formula	space group	system	method	remark	result
gaseous Si(NSi2H6)	-	name: (disilylamido)silicon	ωB97M-V without VV10//ωB97X-D3(BJ)	not checked against measurements	mean static electronic polarizability 14.3 Å³
beta-Si3N4	-	phosphorus-for-nitrogen substitution, N site with 3 Si ligands, mean bond length 1.73 Å, net spin moment 0 μB when the charge is +2 and 1 μB when it is +1	HSE06 hybrid DFT	one charge is never the lowest (negative U); such energies were too low in their lab check	vertical emission energy if radiative (electron capture at charge +2) 2.09 eV; vertical photoionization energy (hole release from charge +2) 3.67 eV
thulium-doped ZrO2 in the polar Pca2_1 phase, Tm on 12.5% of cation sites with compensating V_O on 3.12% of O sites	-	zero pressure, one Zr28Tm4O62 SQS	HSE06 hybrid DFT	not checked against measurements; the polar phase is strongly distorted; 4f levels left out	calculated band gap (counting any defect levels) 5.19 eV
amorphous 1:1:4 indium-gallium-zinc oxide	-	O atom (bonded to 4 Zn; 2.72 Å from the defect) at interstitial H (charge +1; as a hydroxyl; nearest metals Zn at 2.3 Å, Zn at 2.4 Å, Zn at 2.5 Å, Zn at 2.6 Å and In at 2.7 Å)	r2SCAN meta-GGA	such values missed their lab check; a learned potential made the glass	quadrupole coupling C_Q of ¹⁷O 1.77 MHz; field-gradient asymmetry η 0.38
ligand substitution in aqueous medium ([Ti(C6H4O2)(OH)2(H2O)2] + C6H6O2 ⇄ [Ti(C6H4O2)2(H2O)2] + 2 H2O)	-	ligand, in any protonation state: catecholate	PBE0-D3(BJ)/SMD//B3LYP-D4 with 12 explicit outer waters	not checked against measurements, and ωB97M-V/SMD's mean absolute error on binding constants is 1.8 log units	log10 of the equilibrium constant at 25 °C 7.4
F_O in a-InGaZnO4 (cooling rate 3 K/ps)	-	E_F = E_CBM, chemical potentials from ½F2 and ½O2, O site with bonds of 1.88 Å to Ga, 2.02 and 2.10 Å to Zn and 2.29 Å to In before substitution	r2SCAN meta-GGA	a learned potential made the glass; not checked against measurements; one site in one model	formation energy (charge +1) -1.10 eV
amorphous 1:2:1 indium-gallium-zinc oxide	-	In atom (bonded to 6 O at 2.09 to 2.24 Å), defect-free quenched configuration #1	r2SCAN meta-GGA	such values missed their lab check, which had only other elements; a learned potential made the glass	quadrupole coupling C_Q of ¹¹⁵In 64 MHz; field-gradient asymmetry η 0.74
fragmentation of adsorbed SiI4 into adsorbed SiI3 and one iodine adatom on the Si-terminated (112) face of tetragonal MoSi2 with silicon predeposited at an areal density of 7.3 atoms/nm²	-	lateral cell area: 1.24 nm²	optB88-vdW//rev-vdW-DF2	the same calculation in rev-vdW-DF2 missed its lab check on clean surfaces' barriers; the search may have missed a lower arrangement of the layer	activation barrier from the adsorbed reactant 0.35 eV; energy of the transition state relative to the gas-phase reactant -0.67 eV
gas-phase reaction SiCl4 + H2O → SiCl3OH + HCl	-	-	ωB97M-V//ωB97X-D3(BJ)	-	Eckart tunneling factor at the highest transition state (100 °C) 1.2; Eckart tunneling factor at the highest transition state (200 °C) 1.1; Eckart tunneling factor at the highest transition state (300 °C) 1.1; Eckart tunneling factor at the highest transition state (400 °C) 1
interstitial H in amorphous In-Ga-Zn oxide (In:Ga:Zn = 1:3:2)	-	mean over 7 sites with 1 In + 1 Zn around the site	HSE06 hybrid DFT	a learned potential made the glass; probably too shallow; leaves out levels buried in the valence band	filled Kohn-Sham level of H relative to the conduction band minimum (charge -1) -2.33 eV
gaseous NbCl5(NH3)⁺	-	doublet, cation of: amminepentachloroniobium	ωB97X-D3(BJ)	-	Hirshfeld charge on the Nb atom 0.75 e; least positive Hirshfeld charge on one Cl atom -0.04 e; most positive Hirshfeld charge on one Cl atom 0.03 e; Hirshfeld charge on the ammine ligand 0.28 e; Hirshfeld spin population on the Nb atom 0.01; lowest Hirshfeld spin population on one Cl atom 0.00
surface step MoCl4* + H* → MoCl3* + HCl* on the (110) face of molybdenum	-	-	RPBE//rev-vdW-DF2	this method puts whole depositions too far uphill	reaction energy (each species adsorbed separately) 2.29 eV
amorphous SiO2 with 4.1 OH per nm²	-	reaction O-H* + MoO2Br2 → O-MoO2Br* + HBr at a full inhibitor layer of bis(dimethylamino)dimethylsilane (bound by SiMe2(NMe2)2 + H* → SiC4H12N* + C2H7N; 2.1 per nm²), 1.45 nm² cell	HSE06-D3(BJ)//r2SCAN+rVV10	not checked against measurements; one patch of a glass that a learned potential made; the slab has a lower form	reaction energy (from the separated reactants to the adsorbed products) -0.11 eV; reaction energy (from the separated reactants to the separated products) -0.08 eV
H-terminated Si(100)-(2×1) (one H per dimer atom)	-	band of the Si-H stretch of SiH bonded to three Si (one mode per cell) at the reacting site before the step Si-H* + HfCl4 → Si-HfCl3* + HCl, A_cell = 1.2 nm²	r2SCAN+rVV10	-	harmonic wavenumber 2156 cm-1; anharmonic wavenumber (Morse estimate) 2075 cm-1; harmonic wavenumber with D in place of H 1551 cm-1
scandium-doped TiO2 anatase (2 Sc in place of titanium and 1 vacant oxygen site in 16 formula units)	-	lowest-energy config. found, stress = 0, SG Pm, ideal anatase axes a ≤ b	r2SCAN+rVV10	not checked against measurements	lattice constant a 3.786 Å; lattice constant b 3.793 Å; lattice constant c 9.717 Å; volume per formula unit 34.89 Å³; largest deviation of a cell angle from 90° 0.2 degrees
pristine W(110)	-	Mo(CO)6 adsorbed on a full inhibitor layer of butylamine (bound by BuNH2 → C4H10N* + ½ H2; 6.1 per nm²), less one molecule per cell,, slab cell with a surface area of 1.48 nm²	transition-state theory on optB88-vdW//r2SCAN+rVV10	not checked against measurements; it binds more strongly between the inhibitors; rates may be too high at low temperature; with estimated vibrations	log10 of the rate constant of molecular desorption in s⁻¹ (150 °C) 10.8; log10 of the rate constant of molecular desorption in s⁻¹ (250 °C) 11.9; log10 of the rate constant of molecular desorption in s⁻¹ (350 °C) 12.6
deprotonation of [Y(OH)3(H2O)4] in water to give [Y(OH)4(H2O)2]⁻, H2O and H⁺	-	-	LC-ωPBE-D3(BJ)/SMD//B3LYP-D4 with no outer waters and a literature proton hydration energy	the same calculation in ωB97M-V/SMD missed its lab check; the method's mean absolute error on like measurements is 4.1 log units	pKa at 25 °C 13.0
gas-phase silylation Ir(Me-amd)(CO)2 + SiH4 → Ir(SiH3)(CO)2 + HMe-amd	-	HMe-amd: N,N'-dimethylacetamidine, Me-amd: N,N'-dimethylacetamidinate	ωB97X-D3(BJ)	-	Ir-Si distance (new bond in the first product) 2.30 Å; Ir-Si Mayer bond order (new bond in the first product) 1.12; Hirshfeld charge on the Ir in the first product -0.03 e; H-N distance (new bond in the second product) 1.00 Å; H-N Mayer bond order (new bond in the second product) 0.97
transition state of the gas-phase oxidative addition Ir(EtCp) + CH4 → IrH(EtCp)(CH3)	-	step 2 of the 2-step path with 2S+1 = 1	ωB97X-D3(BJ)	-	magnitude of the imaginary frequency 370 cm-1; Ir-H distance (additional bond between the two reactants) 2.15 Å; Ir-H Mayer bond order (additional bond between the two reactants) 0.14; total Hirshfeld charge on the first reactant's atoms -0.10 e
(111) generalized stacking fault at the midpoint of the 1/6[11-2] shear in an fcc Cu0.917In0.083 random solid solution	-	in the absence of segregation	PBEsol on r2SCAN geometries	not checked against measurements	generalized stacking fault energy 132 mJ/m²
gas-phase reaction [Mo(OEt)5]2 → 2 Mo(OEt)5	-	-	PBE0-D3(BJ)	not checked against measurements; a ground state's spin is unsure	dissociation enthalpy at 298 K 110.5 kJ/mol; reaction entropy at 298 K and 1 bar 252 J/(mol K)
reaction Ti(N(CH3)2)2Cl2* + H* → Ti(N(CH3)2)Cl2* + HN(CH3)2* on Al-terminated γ-TiAl(110)	-	-	harmonic transition-state theory on optB88-vdW//rev-vdW-DF2	the same calculation in rev-vdW-DF2 missed its lab check on barriers	log10 of the forward rate constant in s⁻¹ (200 °C, per site at unit coverages) -1.7; log10 of the forward rate constant in s⁻¹ (300 °C, per site at unit coverages) 1.2; log10 of the forward rate constant in s⁻¹ (400 °C, per site at unit coverages) 3.3; log10 of the backward rate constant in s⁻¹ (300 °C, per site at unit coverages) 4.1
tetragonal SrTiO3	I4/mcm	Al on Ti's site, charge 0, spin 1/2, about C1 symmetry, nucleus: Ti with 6 O at 1.82 to 2.16 Å, 2.16 Å from the atom with the most spin	PBEsol on HSE06 geometries	this charge is never the stable one; some of the distortion may be the host's own; the sign means little, as η is near 1	quadrupole coupling eQVzz/h of ⁴⁷Ti 8.24 MHz
gaseous SnMe2I2	-	name: diiododimethyltin	binary-encounter-Bethe (BEB) theory on Hartree-Fock orbitals with an ωB97M-V threshold	not checked against measurements	total electron-impact ionization cross section at 10 eV 0.209 Å²; total electron-impact ionization cross section at 12 eV 1.89 Å²; total electron-impact ionization cross section at 15 eV 5.19 Å²; total electron-impact ionization cross section at 20 eV 10.1 Å²; total electron-impact ionization cross section at 30 eV 16.0 Å²; total electron-impact ionization cross section at 50 eV 19.7 Å²
(111) planar fault of intrinsic type in a random face-centered cubic Au0.917Ni0.083 alloy	-	in the absence of segregation	RPBE on r2SCAN geometries	the same calculation in r2SCAN missed its lab check	fault energy 38.9 mJ/m²
a free-standing (111) film of 5 cation layers cut from polar orthorhombic (Pca21) ZrO2	-	polar axis c, with 3 HCl taken up on each face per 46 Å² cell	r2SCAN+rVV10	the same calculation in HSE06 missed its lab check; it may have no barrier to the lower form; sensitive to the arrangement of H; only metastable; the k-mesh can miss a band edge	ionisation energy (from the bulk band edge, polarization's positive face) 7.09 eV; ionisation energy (from the bulk band edge, polarization's negative face) 9.10 eV
a shorted capacitor of tetragonal (P4mm) PbTiO3 (001) between SrO-ended SrRuO3(001) electrodes	-	17 cation planes thick, ending in TiO2, cubic perovskite SrRuO3 strained to fit the film, abrupt single-domain model, with Al in place of all the outermost cations at its top interface, polarized toward the top interface	RPBE on r2SCAN+rVV10 geometries	the same calculation in HSE06 missed its lab check; carriers spilled into the film in r2SCAN+rVV10, so barriers and fields reflect a pinned band edge, not the interface	electron barrier (interface that the polarization points away from) 1.76 eV; electron barrier (interface that the polarization points toward) 0.80 eV; hole barrier (interface that the polarization points away from) -0.01 eV; hole barrier (interface that the polarization points toward) 0.94 eV
NiSi	Pnma	Al on Ni's site	RPBE	not checked against measurements	formation energy relative to that of Al's most stable site (extreme Ni-rich limit, where a native defect costs no energy) 3.31 eV; formation energy relative to that of Al's most stable site (extreme Si-rich limit, where a native defect costs no energy) 0.00 eV; formation energy relative to that of Al's most stable site (chemical potentials midway between their two extremes) 1.44 eV
clean (10-10) surface of wurtzite ZnO	-	Cl atom (bonded to 2 Zn of the surface) of the adsorbed product of the step MoO2Cl2 → MoO2Cl* + Cl*, adsorbed at an areal density of 0.75/nm²	PBEsol ΔSCF on r2SCAN+rVV10 geometries	not checked against measurements; the product may have lower forms	core-level Cl 2p3/2 binding-energy shift (relative to Cl bonded to Mo in gaseous MoO2Cl2) -2.73 eV
substitutional O at the Sc site 2.6 Å below the Al/Sc-terminated Al3Sc(111) surface	-	relaxed O position: off-site	rev-vdW-DF2	metastable, as the impurity lies lower away from the site	height of O above the clean surface's top atoms -1.70 Å; displacement of O from the lattice site 2.02 Å; distance from O to the nearest Al 1.85 Å; distance from O to the nearest Sc 2.16 Å; Bader charge of O -1.75 e; largest displacement of a host atom 0.40 Å
the gas-phase dissociation ZnH(NHtBu) → Zn(NHtBu) + H	-	-	r2SCAN-D4//ωB97X-D3(BJ)	not checked against measurements	bond dissociation energy at 0 K 3.40 eV
Ba dissolved interstitially in amorphous silicon nitride SiN:H with 20% H	-	E_F at midgap	r2SCAN+rVV10 on r2SCAN geometries	not checked against measurements; the glass is a bond-switching model; no lower charge was tried	most stable charge state 0.00 e